First-principles data

LAK on r2SCAN+rVV10 geometries gives 2H-MoTe₂ (space group P63/mmc) with As replacing 1% of the Te atoms (2.6×10²⁰ cm⁻³) (bulk layered crystal, periodic array of neutral dopants, at the undoped r2SCAN+rVV10 lattice, no spin-orbit coupling) (remark: not checked against measurements) a shift on doping of the lowest level into which the valence band edge splits (minority spin) of -0.190 eV, a spectral weight of the lowest level into which the valence band edge splits (minority spin) of 23 %, a shift on doping of the second-lowest level into which the valence band edge splits (minority spin) of 0.106 eV and a spectral weight of the second-lowest level into which the valence band edge splits (minority spin) of 76 %.